1. methyl-terminated amorphous SiO2 with residual OH (2.8 Si-CH3 and 1.4 OH per nm²), a model of SiOCH, reaction O-H* + MoO2Cl2 → O-MoO2Cl* + HCl at a full inhibitor layer of trimethoxy(propyl)silane (bound by Si(nPr)(OMe)3 + H* → SiC5H13O2* + CH4O; 0.7 per nm²), 1.45 nm² supercell, gas pressure 10 Pa: transition-state theory on ωB97M-V//r2SCAN+rVV10 (remark: not checked against measurements; one patch of a glass that a learned potential made; the slab may have a lower form; with estimated vibrations) log10 of the net rate per site in s⁻¹, ignoring competing reactions (250 °C) -7.5, log10 of the net rate per site in s⁻¹, ignoring competing reactions (400 °C) -5.9, log10 of the net rate per site in s⁻¹, ignoring competing reactions (550 °C) -4.8